Simulation summary

1. Co1 Fe1 Pt1 (I4mm, tetragonal): r²SCAN (remark: doubtful: it includes the strain energy of another functional's geometry) ΔE$_{f}$ -0.15 eV/atom
2. Cu1 O6 Sn2 Zn1 (R3, rhombohedral): DFT-LDA (remark: doubtful: it includes the strain energy of another functional's geometry) ΔE$_{f}$ -1.59 eV/atom
3. Hf5CN4 (I4/mmm): HSE (remark: doubtful: it includes the strain energy of another functional's geometry) ΔE$_{f}$ -1.66 eV/atom
4. Ba2 Pd1 Sr3 (Immm, orthorhombic): GGA-PBEsol ΔE$_{f}$ -0.20 eV/atom
5. Ca5Ir3S9O3 (P-62m): r²SCAN (remark: doubtful) ΔE$_{f}$ -1.30 eV/atom
6. Pb3 Se2 Sn2 Te3 (C2/m, monoclinic): SCAN+rVV10 (remark: doubtful: it includes the strain energy of another functional's geometry) ΔE$_{f}$ -0.37 eV/atom
7. Al5 Pt1 Rh4 (P4/mmm, tetragonal): HSE (remark: doubtful: it includes the strain energy of another functional's geometry) ΔE$_{f}$ -1.29 eV/atom
8. ordered Sn$_{0.8}$Ge$_{0.2}$Se$_{2}$ (C2/m, monoclinic): DFT-LDA ΔE$_{f}$ -0.28 eV/atom
9. Au7Ag5 (C2/m): PET-OMAD-S (machine-learned potential) ΔE$_{f}$ -0.04 eV/atom
10. scheelite-type scandium vanadate (I4$_{1}$/a, tetragonal): r²SCAN ΔE$_{f}$ -3.15 eV/atom
11. S1 Se4 Te1 Ti3 (Cm, monoclinic): rev-vdW-DF2 ΔE$_{f}$ -1.13 eV/atom
12. Cd1 S2 Se1 Zn2 (P6$_{3}$mc, hexagonal): HSE ΔE$_{f}$ -0.86 eV/atom
13. LaMnFeSi2 (I-4m2): HSE (remark: doubtful: it includes the strain energy of another functional's geometry) ΔE$_{f}$ -0.51 eV/atom
14. Hf3 Mn1 Sc3 Te2 (P$\bar{6}$2m, hexagonal): GGA-PBEsol ΔE$_{f}$ -0.59 eV/atom
15. Cd1 Rh1 Y1 Zn3 (R3m, rhombohedral): PET-OMat-S (machine-learned potential) ΔE$_{f}$ -0.37 eV/atom
16. Br4 Cs2 F2 Ge1 (I4/mmm, tetragonal): PET-MAD-S 1.6 (machine-learned potential) ΔE$_{f}$ -1.90 eV/atom
17. cubic spinel cadmium indate: r²SCAN ΔE$_{f}$ -1.70 eV/atom
18. ordered Al$_{0.5}$In$_{0.5}$P$_{0.25}$As$_{0.25}$Sb$_{0.5}$ (Amm2, orthorhombic): WC ΔE$_{f}$ -0.19 eV/atom
19. Cs1 H1 Na1 P1 (P3m1, trigonal): r²SCAN ΔE$_{f}$ -0.44 eV/atom
20. Nb2 Pd1 S4 Se2 (C2/m, monoclinic): SevenNet-0 (machine-learned potential) (remark: doubtful: it includes the strain energy of another functional's geometry) ΔE$_{f}$ -0.74 eV/atom
21. Ni3 Pt1 S4 (Fmmm, orthorhombic): r²SCAN ΔE$_{f}$ -0.47 eV/atom
22. Co1 Hf1 Si1 (Pnma, orthorhombic): vdW-DF2 ΔE$_{f}$ -0.62 eV/atom
23. Mg3Zr4 (P63/m): GGA-PBEsol ΔE$_{f}$ 0.03 eV/atom
24. Au10 Cu1 Pd1 (C2/m, monoclinic): vdW-DF-cx (remark: doubtful: it includes the strain energy of another functional's geometry) ΔE$_{f}$ -0.01 eV/atom
25. KBiSeTe (R3m): GAM ΔE$_{f}$ -0.60 eV/atom
26. Br1 I3 Nb1 (C2/m, monoclinic): r2SCAN+rVV10 ΔE$_{f}$ -0.99 eV/atom
27. Ti3Nb3Pt2 (R32): GGA-PBEsol ΔE$_{f}$ -0.60 eV/atom
28. ordered YPt$_{2}$In$_{0.5}$Al$_{0.5}$ (P$\bar{3}$m1, trigonal): HSE (remark: doubtful: it includes the strain energy of another functional's geometry) ΔE$_{f}$ -1.22 eV/atom
29. V2MnSi6 (C222): PET-OMat-S (machine-learned potential) ΔE$_{f}$ -0.42 eV/atom
30. Au3 Sn1 Sr2 Zn4 (P$\bar{4}$m2, tetragonal): DFT-LDA (remark: doubtful: it includes the strain energy of another functional's geometry) ΔE$_{f}$ -0.48 eV/atom
31. Cu5 In1 (P$\bar{6}$2m, hexagonal): SG4 (remark: doubtful: it includes the strain energy of another functional's geometry) ΔE$_{f}$ 0.00 eV/atom
32. Ca1 Cu1 Ge2 Pt1 (I$\bar{4}$m2, tetragonal): r2SCAN+SOC (remark: doubtful: it includes the strain energy of another functional's geometry) ΔE$_{f}$ -0.59 eV/atom